Calculated properties

With HISS, we obtain for a $\mathrm{Ca_{Ga}}$-$\mathrm{V_{O}}$ pair in beta-Ga$_{2}$O$_{3}$ (mean bond lengths 2.00 Å to the 6 O neighbours of the Ga site and 1.87 Å to the 3 Ga neighbours of the O site, net magnetization 1 μB at charge 0 and 0 μB at charge -1, metastable configuration of charge 0) (remark: one charge is never the lowest (negative U)) a mass-weighted displacement ΔQ between the charge states (0/-1) of 3.85 amu^½ Å and a largest displacement of an atom between the charge states (0/-1) of 0.29 Å. With HSE06 on r2SCAN geometries, we obtain for an O atom (neighbours Zn at 1.89 Å (which has 3 O), Zn at 1.97 Å (4 O), Zn at 2.01 Å (4 O), In at 2.23 Å (4 O); 3.37 Å from the defect) at an O vacancy holding one H (charge 0; as H on metal; the missing O was bonded to 3 In; nearest metals In at 2.1 Å, In at 2.2 Å, In at 2.8 Å, In at 3.5 Å and Zn at 3.6 Å) in amorphous oxide of In and Zn in the atomic ratio 1:5 (remark: not checked against measurements; a learned potential made the glass; it may ionize in a larger cell; this form is never the stable one in HSE06) an isotropic ¹⁷O hyperfine coupling of -81.0 MHz, a principal ¹⁷O hyperfine value (smallest in size) of -69.0 MHz, a principal ¹⁷O hyperfine value (middle in size) of -70.0 MHz and a principal ¹⁷O hyperfine value (largest in size) of -104 MHz. With LAK on r2SCAN geometries, we obtain for an O atom (bonded to 3 Ga; 3.84 Å from the defect) at interstitial H (charge -1; as a hydroxyl; nearest metals Ga at 2.3 Å, Ga at 2.3 Å, Ga at 2.7 Å, In at 2.8 Å and In at 2.9 Å) in amorphous In-Ga-Zn oxide (In:Ga:Zn = 2:3:1) (remark: such values missed their lab check; a learned potential made the glass; metals trap two of the electrons, and in HSE06 such forms are almost never as stable as charge +1) a quadrupole coupling C_Q of ¹⁷O of 5.30 MHz. With r2SCAN+rVV10, we obtain for a C atom (in C9H21O3Ti; bonded to H, O and 2 C; C-O 1.41 Å, C-C 1.52 Å; one of 2 alike) of the adsorbed product of the step O-H* + Ti(OiPr)4 → O-Ti(OiPr)3* + iPrOH on hydroxylated wurtzite ZnO(0001) (5.6 bridging OH/nm²) (areal coverage of 0.92 per square nanometer) (remark: the slab has an unscreened polarization field; the product may have lower forms) a bond length C-H of 1.10 Å and a height above the adsorbate-free surface's top heavy atom of 3.5 Å. With r2SCAN on HSE06 geometries, we obtain for the $\mathrm{Mn_{Ti}}$ defect in antiferrodistortive SrTiO$_{3}$ (charge -2, spin 5/2, about Ci symmetry, nucleus: Mn with 6 O at 2.08 to 2.09 Å, part of the defect and with the most spin) (remark: transition-metal guests' couplings missed their lab check; some of the distortion may be the host's own; the orbital term is left out, and may be large) an isotropic ⁵⁵Mn hyperfine coupling a of -127 MHz and an axial ⁵⁵Mn hyperfine coupling b (A∥ = a + 2b) of 0.60 MHz. With LDA, we obtain for Al–Gd co-doped polar o-phase Hf$_{0.5}$Zr$_{0.5}$O$_{2}$ (Pca2_1) with Al on 3.12% and Gd on 3.12% of cation sites, compensated by vacancies on 1.56% of O sites (fully relaxed, one Hf$_{15}$Zr$_{15}$AlGdO$_{63}$ special quasirandom structure (SQS), single-domain, x_1 along the long axis and x_3 along P, with P referenced to fluorite) (remark: not checked against measurements) a piezoelectric constant d33 of -3.1 pm/V, a piezoelectric constant d31 of -1.3 pm/V, a piezoelectric constant d32 of -2.3 pm/V, a piezoelectric constant d15 of -1.1 pm/V, a piezoelectric constant d24 of 10.6 pm/V and a piezoelectric constant d33,f of a clamped film (along c) of -4.27 pm/V. Calculations on α-PbO2-type TiO2 with 1 Lu for Ti and 1 F for O in 16 formula units (lowest arrangement found, stress-free) with r2SCAN+rVV10 (remark: this method missed its lab check; the rutile cell can't hold a distortion that may lower it; these methods wrongly put other TiO2 phases below rutile; the α-PbO2-type cell's phonons weren't tested) yield an energy relative to the rutile phase of -31.0 meV per formula unit. Calculations on the reaction 1/2 N2(g) → N(surface) on clean Ir(100) surface after uptake of 10.2 N atoms/nm² (1.18 nm^2 surface supercell) with r2SCAN+rVV10 (remark: this method missed its lab check; a rebuilt layer, which a real surface needn't reach) yield a mean reaction energy (from zero up to this coverage) of 0.02 eV and a mean reaction energy (from 6.8 per nm² up to this coverage) of 0.60 eV. Calculations on the reaction O-AsCl2* + H2O → O-AsCl(OH)* + HCl (co-reactant's ligand exchange; following O-H* + AsCl3 → O-AsCl2* + HCl; the grafted As is bonded to one O of the surface) on OH-terminated α-cristobalite SiO$_{2}$(101) with 4.9 OH nm⁻² as single silanols (slab area 1.63 nm² per cell) with RPBE//r2SCAN+rVV10 (remark: r2SCAN+rVV10 missed its lab check on barriers; a higher saddle may lie on the way) yield an activation barrier (from the adsorbed state) of 1.06 eV, a transition-state energy (relative to the separated reactants) of 0.65 eV, a reverse barrier (from the adsorbed products) of 0.51 eV and an overall barrier (largest rise from any state to a later one, desorption included) of 1.06 eV. Calculations on an ordered monolayer of the carboxylic acid C12H24O2 (R-COOH → RCOO* + H*, R = undecyl, H* on a surface anion) on clean rutile SnO$_{2}$(110) slab (molecules packed at 2.33 per nm², 1 to a cell) with optB88-vdW on rev-vdW-DF2 geometries (remark: not checked against measurements; sensitive to the slab's thickness) yield a reaction energy per molecule (from the uncoated surface and the gas, negative if favourable) of -3.74 eV. With r2SCAN+rVV10, we obtain for the ligand transfer O* + MoF6 → O-MoF5* + F*, which hands F to a top In atom (originally bonded to 5 O) on In$_{2}$O$_{3}$ (bixbyite), (111) surface, no adsorbates (1.78 nm^2 surface supercell) (remark: not checked against measurements) an adsorption energy before reaction (negative if bound) of -1.94 eV. Calculations on Sn on La's site in hexagonal La2O3 [P-3m1] (net spin 0 μB at charge -1 and 1 μB at charge -2, in a metastable form at charge -1) with DD-r2SCAN (remark: one charge is never the lowest (negative U); one vibration describes it poorly; from an extrapolated curve; such barriers missed their lab check, and real ones can be far lower) yield a classical capture barrier from the configuration-coordinate curves (electron capture at charge -1) of 0.28 eV and a Marcus capture barrier (electron capture at charge -1) of 0.21 eV. Calculations on a single zirconium atom on the (111) face of silver with PBEsol (remark: the same calculation in r2SCAN+rVV10 missed its lab check on metal adatoms) yield an adsorption energy from the free atom (negative if bound) of -3.670 eV. Calculations on a single Co adatom on Pt(111) under 1.5% of biaxial tension with RPBE (remark: not checked against measurements) yield a hopping diffusion barrier in the easiest direction of 0.221 eV. With HSE06 ΔSCF on r2SCAN+rVV10 geometries, we obtain for a Br atom (bonded to Br, and to Hf of the surface) of intact adsorbed Br2 on hydroxylated monoclinic HfO2(-111), with 2.3 terminal OH and 2.3 bridging OH per nm² (coverage 0.76 per nm²) (remark: not checked against measurements; less sure, as electrons probably drifted into a level that the hole pulls down) a core-level Br 3d5/2 binding-energy shift (relative to Br bonded to Br in gaseous Br2) of -1.78 eV. Calculations on CCHCHCHC* → CHCHCHC* + C* on θ-CuAl$_{2}$(101) (Al/Cu termination) with r2SCAN+rVV10//rev-vdW-DF2 (remark: the same calculation in rev-vdW-DF2 missed its lab check; the surface itself rearranges) yield an activation barrier from the adsorbed reactant of 1.44 eV.